DFT results

## ScCr₂HfS₆ (R3, rhombohedral)
r²SCAN results
g(EF): 0.34 per eV per atom

## Rh₃In₃Sn (R-3m, rhombohedral)
r²SCAN results
g(EF): 0.44 per eV per atom

## Y2AgSb4 (P-4m2)
r2SCAN+rVV10 results
g(EF): 0.40 per eV per atom

## Hf4Ta2C3As3 (C2/c)
r²SCAN results
g(EF): 0.25 per eV per atom

## LaYAl (I4mm, tetragonal)
r²SCAN results
g(EF): 0.71 per eV per atom

## ScTi2N2 (Immm)
r²SCAN results
g(EF): 0.51 per eV per atom

## BaPt₂In₉ (P6/mmm, hexagonal)
r²SCAN results
g(EF): 0.40 per eV per atom

## ZrRhIrCu (Pmmm, orthorhombic)
r²SCAN results
g(EF): 0.83 per eV per atom

## NiPtCuSn (Pmmm)
r²SCAN results
g(EF): 0.37 per eV per atom

## LaCoBN (P4/nmm, tetragonal)
r²SCAN results
g(EF): 0.19 per eV per atom

## hafnium tritelluride (HfTe₃) (P2₁/m, monoclinic)
r2SCAN+rVV10 results
g(EF): 0.30 per eV per atom

## Au12In3Al (P4/mmm)
r²SCAN results
g(EF): 0.31 per eV per atom